## tetragonal Ti4TaRh3 [#123]
r²SCAN results
energy of formation: -0.62 eV/atom

## trigonal Mg6Rh2Pd [#164]
r²SCAN results
energy of formation: -0.44 eV/atom